Calculated properties

Compound; Symmetry; Case; Theory; Remark; Result
aqueous conversion of [Y(C2O4)2(H2O)4]⁻ (dodecahedral, singlet, ligand bound by 4 carboxyl O) to [Y(C2O4)2(H2O)3]⁻ (pentagonal bipyramidal, singlet, ligand bound by 4 carboxyl O); -; "balanced by liquid water; ligand, in any protonation state: oxalate"; ωB97M-V/SMD//B3LYP-D4 with no outer waters; not checked against measurements; standard Gibbs energy difference (products − reactants) at 25 °C 7.7 kJ mol⁻¹
[Mg(C3H2O4)(OH)(H2O)3]⁻ in aqueous solution; -; "octahedral, singlet, ligand bound by 2 carboxyl O; ligand, in any protonation state: malonate"; B3LYP-D4/C-PCM with no outer waters; -; highest ν_harm 3840 cm⁻¹
V_O + S near the interface of a-Al2O3 on a-InGaZnO4; -; z = 0.7 Å into amorphous InGaZnO4, with z = 0 at interface 2; TASK; "one site in one model; one charge is only metastable; the glass itself may hold the carrier; the passivant doesn't stay bonded at the defect; includes a wider rearrangement of the stack; an unsure charge correction; its depth differs with its charge; the same calculation in HSE06 missed its lab check"; thermodynamic transition level ε(+4/+3) relative to the valence band maximum of amorphous InGaZnO4 2.70 eV
baddeleyite-type hafnium oxide; -; hydrogen interstitial defect neighboring tantalum replacing hafnium, spin magnetic moments of 1 and 0 μB in charge states +1 and 0, respectively, metastable in charge state +1; DFT (r2SCAN); "one charge is never the lowest (negative U); this method missed its lab check"; "charge-state transition level (+/0) referenced to the VBM 2.03 eV; charge-state transition level (+/0) under the CBM 2.55 eV"
Ni(111) with 1.2 Br per nm² on its terrace; -; etch step *NiBr + *Br → NiBr2(g) (the Ni is an adatom, and takes Br from the terrace), 0.83 nm² cell; RPBE//r²SCAN+rVV10; "not checked against measurements; a higher saddle may lie on the way; the open-shell product is less sure"; overall activation energy with desorption included, taken as the largest climb from any state to a later one 1.93 eV
reaction TaCp(NH)* + H* → Ta(NH)* + CpH* on N-terminated ε-TaN(10-11); -; -; optB88-vdW//rev-vdW-DF2; "the same calculation in rev-vdW-DF2 missed its lab check; the saddle has no imaginary mode on a rigid slab; the surface itself rearranges; the saddle is only one stage's, and another may be higher; DFT didn't follow the whole path; the saddle is mainly another motion than the bond's breaking"; activation energy relative to the separately adsorbed reactants 3.66 eV
single zirconium adatom at an A-type step, with its square microfacet, on Hf(0001); -; -; r²SCAN+rVV10; "this method missed its lab check on metal adatoms; the program warned about an electronic state; the slab's magnetism may be an artefact"; adatom binding energy at the foot of the step, relative to the free atom (negative if bound) -5.747 eV
gas-phase dissociative electron attachment e⁻ + SbMe2(OiPr) → SbMe(OiPr)⁻ + CH3; -; -; B2GP-PLYP-D3(BJ)//ωB97X-D3(BJ); not checked against measurements; thermochemical threshold Eth(0 K) 1.48 eV
zincblende zinc telluride; -; antimony replacing zinc, N↑ − N↓ equivalent to 1 μB at q = 0 and 0 μB at q = -1; HISS; "one vibration describes it poorly; other motions may carry the capture; such barriers missed their lab check, and real ones can be far lower"; "electron capture barrier from Marcus theory (initial charge state 0) 0.01 eV; Marcus barrier for valence-band hole capture by the -1 charge state 0.54 eV"
bare Cu(111); -; "surface Cu atom (bonded to H and 9 Cu, and to Sb of the adsorbate; 0.1 Å above the adsorbate-free surface's top heavy atom; one of 2 alike) beside reacted SbH3 (split into H2Sb (on Cu) and H (on Cu)), coverage 1.14 per nm²"; r²SCAN+rVV10; other products may be lower; "d_Cu-H 1.71 Å; d_min(Cu–Cu) 2.49 Å; largest bond length d(Cu–Cu) 2.62 Å; Cu–Sb(ads) bond length 2.71 Å"
the product complex of the gas-phase silylation HfF4 + Si2Cl6 → Hf(SiCl3)F3 + SiCl3F; -; singlet; ωB97X-D3(BJ); -; "ΔS with respect to the free reactants at 298 K and 1 bar -148.6 J/(mol K); r_Hf–Cl (extra reactant–reactant bond) 2.67 Å; MBO(Hf–Cl) for the additional bond between reactants 1 and 2 0.42; sum of Hirshfeld charges on the atoms of the first reactant -0.19 e"
gaseous PdCp(allyl); -; name: (allyl)(cyclopentadienyl)palladium; G0W0@ωB97X-D3(BJ)//ωB97X-D3(BJ); not checked against measurements; "binding energy of occupied level 13 counted down from the HOMO, degenerate levels counted once 14.0 eV; binding energy of occupied level 14 counted down from the HOMO, degenerate levels counted once 14.9 eV; binding energy of occupied level 15 counted down from the HOMO, degenerate levels counted once 16.5 eV; binding energy of occupied level 16 counted down from the HOMO, degenerate levels counted once 17.2 eV; binding energy of occupied level 17 counted down from the HOMO, degenerate levels counted once 17.6 eV; binding energy of occupied level 18 counted down from the HOMO, degenerate levels counted once 18.8 eV"
outward diffusion of P at the Si-terminated C54-TiSi2(111) surface; -; axes a < b < c, 1.5 P atoms/nm², from its most stable site up to 2.15 Å deep to that on the surface; BEEF-vdW + harmonic transition-state theory on rescaled rev-vdW-DF2 geometries and vibrations; "not checked against measurements; the clean surface is partly reconstructed; a host atom moved far off its site; metastable, as a structure with a displaced host atom lies over 1 eV lower; the saddle leads to a state with a displaced host atom"; "decimal logarithm of the rate constant k in reciprocal seconds at 200 °C 5.6; decimal logarithm of the rate constant k in reciprocal seconds at 300 °C 6.8; decimal logarithm of the rate constant k in reciprocal seconds at 400 °C 7.7"
gaseous Mo(CH2CHCHCH2)2; -; -; PW6B95-D3(BJ)//ωB97X-D3(BJ); -; ΔEST (singlet minus triplet) 13.1 kJ mol⁻¹
Al(CH3)3* → Al(CH3)2* + CH3* on CH3-precovered (7.5 nm⁻²) Al/Ni-terminated NiAl(110); -; cell cross-section 0.94 nm^2; harmonic transition-state theory on RPBE//rev-vdW-DF2; "the layer rearranges into a higher form than its reference, and a lower one may exist; an adsorbed state may be short-lived; the layer rearranges into a lower form than its reference; the layer has a lower arrangement that the search missed; the barrier may be too high, as the path starts above the reactants' lowest state; the saddle has no imaginary mode on a rigid slab"; log10 of the reverse reaction rate per site in s⁻¹ at unit coverages and 300 °C 2.9
in-diffusion of H at ferromagnetic Co(0001); -; 14.7 at./nm² of adsorbed H (7 per simulation cell), surface-to-subsurface migration of the weakest-bound atom between its most stable sites, final depth up to 2.15 Å, others as surface spectators; r²SCAN+rVV10 on rescaled rev-vdW-DF2 geometries; "not checked against measurements; the saddle leads to a state with another adatom moved"; energy barrier for the entire pathway, neglecting zero-point vibrational energy 0.88 eV
the gas-phase ligand exchange Ru(CH3)F4 + Al(CH3)3 → Ru(CH3)2F3 + Al(CH3)2F; -; -; ωB97X-D3(BJ); -; "length of the first reactant's ruthenium–fluorine bond undergoing reaction 1.84 Å; Mayer bond order of the first reactant's reacting ruthenium–fluorine bond 0.87; Hirshfeld atomic charge on ruthenium in reactant 1 0.89 e; length of the reacting Al–C bond in the second reactant 1.96 Å; Mayer's bond order for the reacting aluminum-carbon bond in the second-listed reactant 1.05; Hirshfeld charge on Al in the second reactant 0.59 e"
bare monoclinic WO3(001); -; reaction N2H4 → NHNH2* + H* (dissociative adsorption), periodic surface cell, 1.08 nm²; rev-vdW-DF2//r²SCAN+rVV10; "r2SCAN+rVV10 missed its lab check on barriers; charge probably enters the slab's conduction band, so it's sensitive to the k-mesh and method"; "energy barrier measured from the adsorbed state 1.00 eV; ETS relative to separated reactants -0.50 eV; activation energy of the reverse reaction 0.02 eV; overall activation energy, largest rise from any state to a later one 1.00 eV"
nickel substituting for ruthenium at the Σ7 (321)[-111] symmetric tilt grain boundary in CsCl-type RuAl; -; solute swapped for a Ru atom 2.1 Å from the plane of the boundary, one per 1.00 nm² of boundary area; DFT (r2SCAN); not checked against measurements; impurity segregation energy with respect to a substitutional lattice site in bulk RuAl (negative if bound) -0.14 eV
In_i near the a-Al2O3/a-InGa3Zn2O8 interface; -; 5.7 Å into the amorphous InGa3Zn2O8 from interface 2, bonded to 6 O at charge +3, bonded to 1 In + 3 O at charge +1; TASK; "one site in one model; a metastable level in HSE06; the glass itself may hold the carrier; the same calculation in HSE06 missed its lab check"; thermodynamic transition level ε(+2/+1) relative to the valence band maximum of amorphous InGa3Zn2O8 2.01 eV
H_i in a-InGaSnZnO (In:Ga:Sn:Zn = 2:1:1:2); -; model 4 (145 atoms/cell); HISS + transition-state theory with r²SCAN prefactors; "a learned potential made the glass; the activation energy is too high, to judge by measurements on In-Ga-Zn oxides"; "log₁₀(D / cm² s⁻¹) in charge state +1 at 100 °C -20.0; log₁₀(D / cm² s⁻¹) in charge state +1 at 200 °C -16.1; log₁₀(D / cm² s⁻¹) in charge state +1 at 300 °C -13.5; log₁₀(D / cm² s⁻¹) in charge state +1 at 400 °C -11.7"
3C-gallium phosphide; -; phosphorus vacancy defect, N↑ − N↓ equivalent to 0 μB at q = +1 and 1 μB at q = 0; DFT (r2SCAN); "one charge is never the lowest (negative U); such values missed their lab check"; "ΔE_rel at q = +1, initial geometry q = 0 0.43 eV; ΔE_rel at q = 0, initial geometry q = +1 0.39 eV"
α-alumina; R-3c; fluorine replacing oxygen neighboring calcium replacing aluminum, charge +1, spin 1/2, about C1 symmetry, nucleus: Ca with 5 O at 2.07 to 2.30 Å and 1 F at 2.10 Å, part of the defect, 4.06 Å from the atom with the most spin; DD-PBE0 on HSE06 geometries; the sign means little, as η is near 1; ⁴³Ca quadrupolar coupling constant CQ 3.47 MHz
In_4 on bare wz-ZnO(10-10); -; putative global minimum, unreacted with the surface; rev-vdW-DF2; the same calculation in r2SCAN+rVV10 missed its lab check; "average adatom–adatom binding energy per atom of the cluster, isolated-adatom reference (positive = attractive) -0.15 eV; per-atom atomisation energy of the adsorbed cluster into gas-phase atoms, leaving the clean slab 2.26 eV; energy to split into supported clusters of 2 and 2 atoms 0.57 eV"
Sn4 adsorbed on single-layer 1T-PtSe2; -; minimum-energy piled-up or vertical arrangement; r²SCAN+rVV10; the program warned about an electronic state; "shortest Sn-Sn internuclear distance in the cluster 2.87 Å; shortest adsorbate–Se(surface) distance 2.97 Å; total Bader charge of the cluster 1.00 e; cluster-projected net spin moment, Hirshfeld scheme 0.3 Bohr magnetons; adhesion energy relative to the free cluster frozen in its supported geometry (positive = bound) 2.25 eV"
α-AlF3(01-12), 5c site; -; ligand transfer F* + SiCl3(CH3) → Cl* + SiFCl2(CH3), which hands Cl to a top Al atom (originally bonded to 5 F), 1.92 nm^2 surface supercell; r²SCAN+rVV10; not checked against measurements; "adsorption energy before reaction (negative if bound) -0.86 eV; ΔE_rxn (separated reactants → adsorbed products, before desorption) -0.81 eV"
amorphous Ga-Zn oxide (Ga:Zn = 1:2); -; "O atom (bonded to 1 Ga and 2 Zn; to 2 Ga and 1 Zn without the defect; 3.71 Å from the defect) at interstitial H (charge -1; as a hydroxyl; nearest metals Zn at 2.3 Å, Zn at 2.4 Å, Zn at 2.4 Å, Zn at 2.7 Å and Ga at 2.9 Å)"; HSE06 on r²SCAN geometries; "such values missed their lab check; a learned potential made the glass; it may ionize in a larger cell; metals trap two of the electrons, and in HSE06 such forms are almost never as stable as charge +1; includes a lasting rearrangement of the glass"; ¹⁷O quadrupolar coupling constant C_Q 4.86 MHz
zircon-type hafnium silicate; -; phosphorus replacing silicon neighboring boron replacing silicon, net charge 0 e; DFT (r2SCAN); such values missed their lab check; "initial-state O 1s core-level binding-energy shift relative to the perfect crystal (single atom 1.8 Å from the defect center, lower value of the 2 inequivalent sites at that distance) -0.52 eV; initial-state ΔEB(O 1s) w.r.t. perfect crystal (one atom at r = 1.8 Å from defect center, higher-valued of 2 site types at this r) 0.96 eV; initial-state ΔEB(O 1s) w.r.t. perfect crystal (avg. of 2 atoms at r = 2.0 Å from defect center, lower-valued of 2 site types at this r) -0.55 eV; average initial-state O 1s core-level shift (CLS, binding-energy scale) from pristine bulk for 2 atoms in the shell 2.0 Å from the defect center, higher in value of the shell's 2 environments 1.02 eV; initial-state O 1s core-level binding-energy shift relative to the perfect crystal (single atom 3.3 Å from the defect center, lower value of the 2 inequivalent sites at that distance) -0.58 eV; initial-state ΔEB(O 1s) w.r.t. perfect crystal (one atom at r = 3.3 Å from defect center, higher-valued of 2 site types at this r) 1.01 eV"
a shorted capacitor of polar (Pca21) Hf0.5Zr0.5O2 (001) between Mo(110) electrodes; -; 8 cation planes thick, ordered alloy, bcc Mo strained to fit the film, single domain, polarization counted from cubic fluorite, with Sn in place of all the outermost cations at its top interface, polarized toward the top interface, planes counted from the interface that the polarization points away from; r²SCAN+rVV10; "not checked against measurements; an interface reacted"; "cation–anion polar displacement along the film normal in cation plane 2 0.28 Å; cation–anion polar displacement along the film normal in cation plane 3 0.29 Å; cation–anion polar displacement along the film normal in cation plane 4 0.30 Å; cation–anion polar displacement along the film normal in cation plane 5 0.30 Å; cation–anion polar displacement along the film normal in cation plane 6 0.30 Å; cation–anion polar displacement along the film normal in cation plane 7 0.30 Å"
cubic yttrium oxide; -; oxygen vacancy defect neighboring silicon replacing yttrium, charge +2, spin 1/2, on the Y site with 6 O at a mean 2.28 Å, about C1 symmetry, nucleus: Y with 5 O at 2.19 to 2.41 Å, 4.08 Å from the atom with the most spin; DD-PBE0 on HSE06 geometries; -; spin-up minus spin-down electron count in the atom's Voronoi cell 0.226 electrons
bare (100) face of Ge with tilted dimers in p(2×2) periodicity; -; one impact of a neutral 50 eV Ar atom, normal incidence, impact parameter 0.78 Å to Ge (3.0 Å below the top) and 1.28 Å to another Ge (4.4 Å below the top), slab at 0 K; r²SCAN molecular dynamics; "not checked against measurements; not converged with the k-mesh; one trajectory, not a mean"; "number of unrestored bonds in the slab between the remaining atoms, after relaxing 18; number of bonds formed in the slab between the remaining atoms after relaxation 24"
beta-gallium oxide; C2/m; fluorine replacing oxygen neighboring beryllium replacing gallium, lowest formation energy configuration for each q; DFT (r2SCAN); "the supercell may bias an open shell's anisotropy; not checked against measurements"; "minimum principal component of the elastic dipole tensor, charge state +1, Fermi level at the valence band maximum (positive for expansion) -9.3 eV; second-largest principal value of the elastic dipole tensor Pij at q = +1 with the Fermi level at the valence band edge (positive sign for expansion) -6.4 eV; maximum eigenvalue of the elastic dipole tensor Pij for q = +1 and EF = E_VBM (positive = expansive) -4.2 eV"